DFT results

[DFT (PBEsol)] AuCu3-type In3Sc (Pm-3m, #221), (111)-oriented surface, 10.3 Å thick film: work function = 4.15 eV
[revPBE] NiPdCoMn (Pmm2, #25), (110)-oriented surface, 6.4 Å thick film: work function = 4.46 eV
[DFT (PBE)] Cu2Co3 (C2/m, #12), (001)-oriented surface, 7.9 Å thick film: work function = 4.06 eV
[DFT-LDA] Au2AgSn (P-6m2), (11-20) surface, 6.2 Å film: work function = 4.74 eV
[DFT (PBE)] TiHfN2 (Pmmn, #59), (001)-oriented surface, 15.8 Å thick film: work function = 3.69 eV
[r2SCAN meta-GGA] CeAgSb2 (P4/nmm), (100) surface, 4.4 Å film: work function = 4.22 eV
[DFT (PBE)] Al2Tl2AuCo (R-3m, #166), (11-20)-oriented surface, 6.3 Å thick film: work function = 4.11 eV
[DFT (PBEsol)] SiC (P6_3/mmc, #194), (10-10)-oriented surface, 7.4 Å thick film: work function = 6.08 eV; vs expt.: SiC (phase not stated): work function = 3.5 eV (effective Richardson value, thermionic emission)